Compound; Symmetry; Theory; E_f [eV/atom]
CsScZr2SbTe; P4mm; DFT-r2SCAN; -0.81